Calculated properties

Formula; Space group; System; Functional; Remark; Result
HBr adsorbed on clean Si(100)-p(2×2) with tilted dimers, 5.1 molecules nm⁻²; -; simulation cell with a 1.18 nm² cross-section parallel to the surface; r2SCAN+rVV10; a rebuilt layer, which a real surface needn't reach; "mean Bader charge before the modification (surface Si bonded to 1 Br of the added atoms) -0.02 e; mean Bader charge after the modification (surface Si bonded to 1 Br of the added atoms) 0.62 e; mean length of the intact back bonds to Si before the modification (surface Si bonded to 1 Br of the added atoms) 2.352 Å; mean length of the intact back bonds to Si after the modification (surface Si bonded to 1 Br of the added atoms) 2.380 Å"
amorphous phase of In-Ga-Zn-O with 4:1:1 cation stoichiometry; -; "In atom (neighbours O at 2.05, 2.07, 2.12 and 2.26 Å; nearest metal Ga at 3.07 Å; 2.07 Å from the defect) at an O vacancy (charge +1; the missing O was bonded to 4 In; nearest metals In at 1.8 Å, In at 2.1 Å, In at 2.2 Å, In at 2.6 Å and In at 3.6 Å)"; HSE06 on r2SCAN geometries; "not checked against measurements; a learned potential made the glass; this method's Ga and In couplings were 30 to 70% too small in two measured radicals; the isotropic part lacks core polarization; this form is never the stable one in HSE06"; "isotropic ¹¹⁵In hyperfine coupling 663 MHz; principal ¹¹⁵In hyperfine value (smallest in size) 623 MHz; principal ¹¹⁵In hyperfine value (middle in size) 625 MHz; principal ¹¹⁵In hyperfine value (largest in size) 743 MHz"
gaseous tetrakis(ethylmethylamido)zirconium (Zr(NEtMe)4); -; Zr atom (bonded to 4 N), isolated molecule; PBEsol ΔSCF on r2SCAN+rVV10 geometries; "its lab check passed, but lacked some of these elements; its calibration, in a metal, may not carry over; less sure for a transition metal in a compound"; core-level Zr 3d5/2 binding energy (from the vacuum level, calibrated to one measured line) 184.87 eV
clean monoclinic HfO₂(-111) slab; -; "F atom (in F5Mo; bonded to Mo; one of 3 alike) of reacted MoF6 (split into F5Mo (on Hf and O) and F (on Hf)), areal coverage of 0.76 per square nanometer"; HSE06 ΔSCF on r2SCAN+rVV10 geometries; "its lab check passed, but had no case like this; other products may be lower; less sure, as electrons probably drifted into a level that the hole pulls down"; core-level F 1s binding energy (from the vacuum level of the adsorbate-free surface, calibrated to one measured line) 690.41 eV
TiN(111), with a full layer of O in the places of the next N, and H on one O in three; -; "F atom (in HF, which has no bond to the surface; bonded to H; donating an H bond to O) of reacted hexafluorobutadiene (split into C4HF5 (with H from the slab, with no bond to the surface) and HF (with H from the slab, with no bond to the surface)), coverage 1.08 per nm²"; r2SCAN on r2SCAN+rVV10 geometries; "an idealized termination; other products may be lower"; "Bader charge of F (ground state) -0.84 e; Bader charge of F (with the core hole, counting its charge) -0.06 e; adsorbate's gain of Bader electrons with the core hole (which overstates the charge transfer) 0.19"
L12 TiIr3; Pm-3m; r2SCAN structure; PBEsol; -; mean Fermi velocity 5.74 ×10⁵ m/s
gaseous SiHBr⁻; -; doublet, anion of: bromosilylene; ωB97X-D3(BJ); -; "Si-H distance 1.538 Å; Si-Br distance 2.414 Å; Br-Si-H angle 92 degrees"
Lu-doped layered hexagonal AlN (16.7% of cation sites, layers held flat); -; -3% biaxial strain relative to the wurtzite phase's (0001) plane, one Al₄₀Lu₈N₄₈ SQS cell; r2SCAN+rVV10; not checked against measurements; "lattice constant a 3.111 Å; lattice constant c 4.929 Å"
Mo(110) with one threefold-site O atom per two top-layer Mo atoms (2×1 periodicity); -; "C atom (bonded to H and 2 C; one of 5 alike) of intact adsorbed benzaldehyde, areal coverage of 0.89 per square nanometer"; r2SCAN ΔSCF on r2SCAN+rVV10 geometries; not checked against measurements; "core-level C 1s binding-energy shift (relative to C bonded to H and 2 C in gaseous benzaldehyde, 1.38 and 1.39 Å from its heavy neighbours, after adding the adsorbate-free surface's work function) -1.74 eV; initial-state part of the C 1s shift (relative to C bonded to H and 2 C in gaseous benzaldehyde, 1.38 and 1.39 Å from its heavy neighbours, after adding the adsorbate-free surface's work function) 0.22 eV; final-state (screening) part of the C 1s shift (relative to C bonded to H and 2 C in gaseous benzaldehyde, 1.38 and 1.39 Å from its heavy neighbours, after adding the adsorbate-free surface's work function) -1.96 eV"
4H-SiC; P6₃mc, no. 186; Feᵢ, energetically preferred configuration in each charge state; r2SCAN; not checked against measurements; "transition level above valence band (+2/+1) 0.80 eV; pressure coefficient of the transition level's height above the valence band (+2/+1) 25 meV/GPa; pressure coefficient of the transition level's depth below the conduction band (+2/+1) -22 meV/GPa"
hydroxyl-terminated bixbyite In₂O₃(111) with 3.4 bridging OH groups per square nanometer; -; "band of the bend of OH bonded to three In (the higher in wavenumber of 2 such; one mode per cell) at the reacting site after the step O-H* + MoO2Cl2 → O-MoO2Cl* + HCl, cell covering 1.8 square nanometres"; r2SCAN+rVV10; "such values missed their lab check in r2SCAN+rVV10; the product may have lower forms"; "harmonic wavenumber 677 cm-1; harmonic wavenumber with D in place of H 514 cm-1"
zincblende Ga₀.₇₅Sc₀.₂₅N with 16.7% Gd cation substitution; -; zero pressure, one Ga₂₈Sc₁₂Gd₈N₄₈ SQS; PBEsol; not checked against measurements; lattice constant a 4.714 Å
beta-Si3N4; P63/m; Ge on Si's site next to a vacancy of N, on the N site with 3 Si neighbours at a mean 1.73 Å, net spin 0 μB at charge +1 and 1 μB at charge 0, in a metastable form at charge +1; HISS; such values missed their lab check; "relaxation energy (charge +1, from the geometry of charge 0) 1.08 eV; Huang Rhys factor (charge +1, from the geometry of charge 0) 29; effective phonon energy (charge +1, along the +1/0 configuration coordinate) 32 meV; relaxation energy (charge 0, from the geometry of charge +1) 1.42 eV; Huang Rhys factor (charge 0, from the geometry of charge +1) 32; effective phonon energy (charge 0, along the +1/0 configuration coordinate) 41 meV"
the gas-phase dissociative ionization e⁻ + AlMe(Me-amd) → AlMe + Me-amd⁺ (rearranged) + 2 e⁻; -; Me-amd: N,N'-dimethylacetamidinato; CCSD(T)//ωB97X-D3(BJ); not checked against measurements; thermochemical threshold energy at 0 K 11.61 eV
pristine Ru(0001); -; "reaction [C2H3O2]* + Hf(OtBu)4 → OtBu* + [C2H3O2]Hf(OtBu)3* (Hf(OtBu)4 = tetrakis(tert-butoxo)hafnium) at a full inhibitor layer of acetic acid (bound by AcOH → C2H3O2* + ½ H2; 7.6 per nm²), cell footprint 1.57 nm²"; rev-vdW-DF2//r2SCAN+rVV10; "not checked against measurements; a surface atom is drawn up, over an unknown barrier; from a constrained structure, not a true saddle; its electronic state is in doubt"; "transition-state energy (relative to the separated reactants) 6.61 eV; activation barrier (from the adsorbed state) 7.23 eV"
pristine Pt(111); -; one impact of a neutral 6.8 eV Xe atom, snapshot at maximum force on the projectile, 30° off normal, 0 K slab, initial line of flight 1.18 and 1.58 Å from two outermost-layer Pt atoms; RPBE on r2SCAN geometries; "not checked against measurements; one trajectory, not a mean"; potential energy (relative to the slab at rest and the projectile far away) 4.34 eV
Ti–Ti pair (neutral atoms, isolated); -; zero of energy at infinitely separated atoms, lowest electronic state obtained; scalar-relativistic PBE0; not checked against measurements; "interaction energy (1.1 Å apart) 38.48 eV; interaction energy (1.2 Å apart) 22.54 eV; interaction energy (1.3 Å apart) 12.41 eV; interaction energy (1.4 Å apart) 6.159 eV; interaction energy (1.5 Å apart) 2.533 eV; interaction energy (1.6 Å apart) 0.377 eV"
Al; Fm-3m, no. 225; V_Al at the peak of the γ-line for 1/6[11-2] shear on the (111) plane; PBEsol on r2SCAN geometries; not checked against measurements; segregation energy (on the site nearest the fault plane, negative if bound) -0.035 eV
Y-doped layered hexagonal AlN (16.7% of cation sites, layers held flat); -; -1% biaxial strain relative to the wurtzite phase's (0001) plane, one Al₄₀Y₈N₄₈ SQS cell; r2SCAN; not checked against measurements; "lattice constant a 3.196 Å; lattice constant c 4.795 Å"
reaction Mo((CH3)3CNH)((CH3)3CN)(NH2)* → Mo((CH3)3CNH2)((CH3)3CN)(NH)* on Mo/N-terminated β-Mo2N(001); -; -; RPBE//rev-vdW-DF2; the program warned about an electronic state; activation barrier from the adsorbed reactant 1.03 eV
AlN (wurtzite), Zn content 12.5% and W content 4.17% of cation sites; -; zero pressure, one Al₄₀Zn₆W₂N₄₈ SQS; r2SCAN+rVV10; this method missed its lab check; "optical permittivity perpendicular to c 4.75; optical permittivity along c 5.13"
isolated slab with 5 metal-atom layers built from bulk P42/nmc ZrO₂ in the (101) orientation; -; Miller indices refer to a 3.6 × 3.6 × 5.2 Å cell, 1×2 supercell, clean surfaces; r2SCAN+rVV10; "the same calculation in HSE06 missed its lab check; the k-mesh can miss a band edge"; ionisation energy (from the bulk band edge, mean of both faces) 7.54 eV
amorphous phase of In-Ga-Zn-O with 1:3:6 cation stoichiometry; -; Zn atom (bonded to 5 O at 1.93 to 2.43 Å), defect-free, melt-quenched sample 3; r2SCAN; "such values missed their lab check; a learned potential made the glass"; "quadrupole coupling C_Q of ⁶⁷Zn -23.7 MHz; field-gradient asymmetry η 0.56"
gaseous Hf(NEt2)3⁻; -; anion of: tris(diethylamido)hafnium; ωB97M-V//ωB97X-D3(BJ); more diffuse functions might bind the anion more; ground-state spin multiplicity 1
reaction HCO* → CH* + O* on RhAl(110); -; -; non-spin-polarized r2SCAN+rVV10//rev-vdW-DF2; "the same calculation in rev-vdW-DF2 missed its lab check; these minima needn't be the lowest"; "forward barrier from the local minimum just before the transition state 1.145 eV; reverse barrier from the local minimum just after the transition state 1.051 eV"
gas-phase dissociative electron attachment e⁻ + RhCp(CO)(py) → RhCp(py)⁻ (rearranged) + CO; -; py: pyridine; B2GP-PLYP-D3(BJ)//ωB97X-D3(BJ); not checked against measurements; thermochemical threshold energy at 0 K 1.09 eV
gaseous Zn(OH)(Me-amd); -; name: (N,N'-dimethylacetamidinato)(hydroxo)zinc; B2GP-PLYP-D3(BJ)//ωB97X-D3(BJ); not checked against measurements; "vertical ionization energy 7.91 eV; adiabatic ionization energy 7.70 eV"
amorphous InGaZnO₄ generated with a cooling rate of 270 K/ps; -; In atom (bonded to 5 O at 2.02 to 2.46 Å), defect-free, melt-quenched sample 4; HSE06 on r2SCAN geometries; "such values missed their lab check, which had only other elements; a learned potential made the glass"; quadrupole coupling C_Q of ¹¹⁵In 330 MHz
reaction Rh(C2H4)2(Cp)* + O* → Rh(C2H4)2* + cyclo[CH(O)CHCHCHCH]* on Rh(211); -; -; optB88-vdW//rev-vdW-DF2; "the same calculation in rev-vdW-DF2 missed its lab check; the barrier may be far too high, as the path may not begin at the reactant's lowest pose; only an estimate, as no saddle converged"; activation barrier from the separately adsorbed reactants 0.76 eV
gaseous AlFBr2; -; name: dibromofluoroaluminium; r2SCAN-D4//ωB97X-D3(BJ); not checked against measurements; "vertical electron affinity 0.29 eV; adiabatic electron affinity 1.50 eV; anion vertical detachment energy 2.66 eV"
the reaction HN(CH3)2* → N(CH3)2* + H* on Al/Sc-terminated Al3Sc(111); -; -; harmonic transition-state theory on rev-vdW-DF2; this method missed its lab check on barriers; "log10 of the forward rate constant in s⁻¹ (200 °C) 4.3; log10 of the forward rate constant in s⁻¹ (300 °C) 6.0; log10 of the forward rate constant in s⁻¹ (400 °C) 7.1; log10 of the backward rate constant in s⁻¹ (300 °C, per site at unit coverages) 4.3; log10 of the reaction probability per collision from the gas (300 °C) -1.3"
α-Al₂O₃ (surface orientation (0001), no adsorbates); -; ordered monolayer of the carboxylic acid C7H6O2 (R-COOH → RCOO* + H*, R = phenyl, H* on a surface anion), areal density 3.41 nm⁻², 2-molecule supercell; BEEF-vdW on rev-vdW-DF2 geometries; not checked against measurements; reaction energy per molecule (from the uncoated surface and the gas, negative if favourable) -2.49 eV